With DFT-HSE06, we obtain for WCoNi6 (space group P4/mmm) a formation energy of 0.04 eV per atom. Calculations on Zn₂OCl₂ (space group Fddd, No. 70) (+1.5% axial strain along [001] at fixed cross-section) with DFT-PBEsol (remark: doubtful) yield a direction-averaged hole mass mh (harmonic mean) of 1.262 m₀. With HSE12s, we obtain for TiRh (space group P4/mmm) an average vF of 5.470 10⁵ m/s. Calculations on TaNb₂Co₈Al (space group R3m, No. 160) (spin polarisation off) with DFT-PBEsol yield a unit-cell edge length a of 4.665 angstrom, a lattice constant c of 22.87 angstrom, a calculated density of 10.00 g/cc and an avg. NN distance rNN of 2.441 angstrom. With BLYP, we obtain for V2Ti2O7 (space group Fd-3m) (on the lattice of Al2Ti2O7) an electronic density of states near the Fermi level (within about 0.4 eV) of 0.255 states/eV per atom, an electron spin polarization in an energy window around EF of 87.02 % and a highest spin magnetic moment among all atomic sites of 1.893 μB. Calculations on CaAuHg₃ (space group I4mm, No. 107) with PET-OMat-S (machine-learned potential) yield a formation energy of -0.31 eV per atom. Calculations on AgNCO (space group P2₁/m, No. 11) (at p = 4.5 GPa) with PBEsol+D3(BJ) yield a direction-averaged hole mass mh (harmonic mean) of 1.181 m₀. With PET-OMat-S (machine-learned potential), we obtain for Ni₅Te₈ (space group C2/m, No. 12) a min. optical phonon freq. at Γ (imag. as negative) of 57.41 1/cm.